Simulation summary

[DD-PBE0 on HSE06 geometries] GaN, manganese–phosphorus defect pair (Mn_Ga–P_N), charge +1, spin 3/2, about Cs symmetry, nucleus: Ga with 3 N at 1.92 to 1.93 Å and 1 P at 2.25 Å, 3.72 Å from the atom with the most spin, mean of 2 alike: nuclear quadrupole coupling constant (NQCC) of gallium-69 = 12.0 MHz, integrated spin magnetization in the atom's Voronoi volume = 0.008 electrons
[DD-PBE0 on HSE06 geometries] β-Ga2O3 (space group C2/m), carbon–silicon defect pair (C_O–Si_Ga), charge 0, spin 1/2, on the Ga site with 4 O at a mean 1.84 Å and the O site with 3 Ga at a mean 1.87 Å, about C1 symmetry, nucleus: Ga with 1 C at 1.94 Å and 5 O at 1.98 to 2.20 Å, 1.94 Å from the atom with the most spin: nuclear quadrupole coupling constant (NQCC) of gallium-69 = -52.6 MHz, integrated spin magnetization in the atom's Voronoi volume = 0.002 electrons